Simulation summary

1. monoclinic Ga2O3, +1% biaxial strain in the (001) plane: GFN1-xTB (tight binding) strain energy Es 1.793 meV/atom, mean in-plane normal stress in the tension-positive convention 2.478 GPa
2. MnCo (Pmma), at 8 GPa: HSE12 volume per atom 9.5 Å³ per atom
3. ordered CsVBr2.5Cl0.5 (Amm2): HSE (remark: not the ground state) calculated band gap 3.41 eV
4. AgAlS2 (Pna21), at 4 GPa: r²SCAN+D4 (remark: without LO-TO splitting) ω_max(Γ) 495 cm-1
5. damiaoite (PtIn2): WC calculated band gap 0.00 eV
6. ordered Sc0.5Al0.5N (P-4m2), at 8 GPa: MS0 volume per atom 12.0 Å³ per atom
7. Hg3Zn3SeS3Te2 (Cm): Stillinger-Weber (force field) GH 25.71 GPa, Young's modulus E in the Hill approximation 68.56 GPa, highest Γ-point phonon frequency of the simulation cell 415.4 cm-1, formation energy referenced to the Cm phases of Hg3Zn3Se4Te2 and Hg3Zn3S4Te2 0.230 meV/atom, Poisson's ratio νH in the Hill approximation 0.334, longitudinal acoustic velocity (polycrystalline average) 3.943 km/s
8. RuZn2Al6 (P-62m): rev-vdW-DF2 (remark: doubtful: it includes the strain energy of another functional's geometry) formation enthalpy -0.17 eV per atom